Computed values

Crystal  Space group  Case  Theory  Mean lattice thermal conductivity at 300 K by the Boltzmann equation in r2SCAN, with one element's mass changed [W/(m K)]  Lattice thermal conductivity in its best direction at 300 K by the Boltzmann equation in r2SCAN, with one element's mass changed [W/(m K)]  Lattice thermal conductivity in its worst direction at 300 K by the Boltzmann equation in r2SCAN, with one element's mass changed [W/(m K)]  Ratio of the best direction's lattice thermal conductivity to the worst's at 300 K by the Boltzmann equation in r2SCAN, with one element's mass changed  Mean lattice thermal conductivity with one isotope of each element at 300 K by the Boltzmann equation in r2SCAN, with one element's mass changed [W/(m K)]  Mean width of the phonons, as a share of their frequency, at 300 K by the Boltzmann equation in r2SCAN, with one element's mass changed [%]
Mg1 Se2 Zn1  P$\bar{4}$m2, No. 115  temperature: 300, mass of: Mg, mass: 65.4  Boltzmann equation in r2SCAN+rVV10, with Mg's mass set to 65.4  14.32  14.84  13.29  1.12  15.03  0.97